Simulation summary

[binary-encounter-Bethe (BEB) theory on G0W0 levels//ωB97X-D3(BJ)] gaseous NbH, name: niobium monohydride (remark: not checked against measurements): total electron-impact ionization cross section at 50 eV = 8.10 Å², total electron-impact ionization cross section at 70 eV = 7.89 Å², total electron-impact ionization cross section at 100 eV = 7.26 Å², total electron-impact ionization cross section at 200 eV = 5.40 Å², total electron-impact ionization cross section at 500 eV = 3.04 Å², total electron-impact ionization cross section at 1000 eV = 1.81 Å²